{"formula": "interstitial H in amorphous InGaZnO4 (cooled at 3 K/ps)", "case": "168-atom sample no. 3", "xc": "r2SCAN + transition-state theory", "remark": "a learned potential made the glass; the activation energy is too high, to judge by measurements", "defect diffusivity at 100 °C in charge state +1, as log10(D in cm²/s)": -16.0, "defect diffusivity at 200 °C in charge state +1, as log10(D in cm²/s)": -13.1, "defect diffusivity at 300 °C in charge state +1, as log10(D in cm²/s)": -11.2, "defect diffusivity at 400 °C in charge state +1, as log10(D in cm²/s)": -9.9}